With r²SCAN, we obtain for tetragonal Ta4Ru2NiAl9 (P4mm) (-4.5% equibiaxial strain in (001), other strain components zero) a density of states within about 0.4 eV of the Fermi level of 0.577 states/eV per atom, an energy relative to the unstrained cell of 79.84 meV/atom and a mean in-plane stress, positive in tension of -21.09 GPa.
Calculations on orthorhombic HfZr2N (Cmc21) (-4.5% isotropic strain within the (010) plane) with v2-sregTM yield a theoretical band gap of 0.00 eV.